First-principles data

Task: estimate the r2SCAN and r2SCAN+rVV10 result for Al(OH)$_2$Br·2H$_2$O (space group C2/c).
Answer: total (electronic + ionic) dielectric constant 5

Task: estimate the r²SCAN result for SrLaON (space group R3m).
Answer: total (electronic + ionic) dielectric constant 39

Q: What does r²SCAN give for ScAs$_3$O$_9$ (space group Cc)?
A: The total (electronic + ionic) dielectric constant is 8.

Task: estimate the r2SCAN+U and HSE06 result for iron phosphate (space group Pbca).
Answer: total (electronic + ionic) dielectric constant 5

Q: What does r²SCAN give for LiPb2B5O10 (space group P21/m)?
A: The total (electronic + ionic) dielectric constant is 23.

Q: What does r2SCAN and r2SCAN+rVV10 give for Sr$_2$Ca$_2$Bi$_2$S (space group I4/mmm)?
A: The total (electronic + ionic) dielectric constant is 25.

Q: What does r²SCAN give for Zn2GaSbO6 (space group R3)?
A: The total (electronic + ionic) dielectric constant is 16.

Task: estimate the r²SCAN result for Li$_2$SnS$_3$ (space group C2/c).
Answer: total (electronic + ionic) dielectric constant 21

Q: What does r2SCAN+U and HSE06 give for BaSm2NiO5 (space group Immm)?
A: The total (electronic + ionic) dielectric constant is 26.

Task: estimate the r2SCAN+U and HSE06 result for Li$_2$MnF$_5$ (space group C2/c).
Answer: total (electronic + ionic) dielectric constant 8

Q: What does r2SCAN and HSE06 give for triplite lithium copper fluorosulfate?
A: The total (electronic + ionic) dielectric constant is 9.

Task: estimate the r2SCAN and r2SCAN+rVV10 result for NaClO$_4$·2H$_2$O (space group P-1).
Answer: total (electronic + ionic) dielectric constant 5